Calculated properties

polar orthorhombic (Pca21) Hf0.5Zr0.5O2 with Sc on 12.5% of the cation sites and Nb on 12.5% of the cation sites, stress-free, one quasi-random Hf12Zr12Sc4Nb4O64 cell, uniform polarization reversal with the polar and spacer layers swapping roles by r2SCAN (remark: not checked against measurements) -> energy of the reversed state relative to the start, with the dopants left in place 2.2 meV per formula unit, spontaneous polarization (half the charge switched along c) 52.2 μC/cm²
gaseous Co(NH2NH)(acac), acac: acetylacetonate by ωB97M-V//ωB97X-D3(BJ) (remark: a ground state's spin is unsure) -> ground-state spin multiplicity 4
interstitial O₂ in amorphous Ga-Zn-O (Ga:Zn = 1:2), at a site beside a void where it rests at charge 0 as a triplet O2 molecule, with O bonded to no metal, and O bonded to Zn at 2.48 Å, Fermi level at the conduction band minimum, against O2 gas by HSE06 (relaxed in HSE06) (remark: a learned potential made the glass; not checked against measurements, and a related check on crystals missed; without dispersion; one site in one model) -> formation energy (charge -1) -0.43 eV
the aqueous cleavage of the Si-O bond of Si(CH3)3-OSi(OH)3 (a cluster model of a silylated oxide or low-k film) by water, 3 further explicit waters, in pure water, direct path with no adduct by r2SCAN-D4/SMD//B3LYP-D4 (remark: this method missed its lab check; the change with temperature is unreliable) -> log10 of the Eyring rate per bond in s⁻¹ (80 °C, in pure water) -10.1, log10 of the Eyring rate per bond in s⁻¹ (160 °C, in pure water) -7.3
O interstitial in amorphous In-Ga-Zn-O (In:Ga:Zn = 1:2:1), at a site where it rests at charge 0 as a peroxide ion, with O bonded to Ga at 1.87 Å, Zn at 2.22 Å, and O bonded to Zn at 1.96 Å, In at 2.15 Å, Fermi level at the conduction band minimum, against ½O2 by r2SCAN (remark: a learned potential made the glass; not checked against measurements, and a related check on crystals missed; a single hole may be bound too weakly; one site in one model) -> formation energy (charge -1) 0.52 eV
gas-phase dissociative electron attachment e⁻ + WOCl4(PMe3) → WOCl3(PMe3)⁻ + Cl by r2SCAN-D4//ωB97X-D3(BJ) (remark: not checked against measurements) -> thermochemical threshold energy at 0 K 0.85 eV
on Mo(321), the step BHOC(CH₃)(CHC(CH₃)(O))(a) → acac(a) + BH(a), acac: acetylacetonate by RPBE//rev-vdW-DF2 (remark: not checked against measurements) -> reaction energy (each species adsorbed separately) -0.19 eV
antiparallel bilayer of CdI2-type PbCl2 on InSe in AbbA AcB stacking, sites lettered from the bottom, anions in capitals, strained to a common lattice by HSE06-D3(BJ) on r2SCAN+rVV10 geometries (remark: not checked against measurements; sensitive to the layer spacing, which this method didn't relax) -> energy relative to AbbA BaC stacking 105.31 meV per unit cell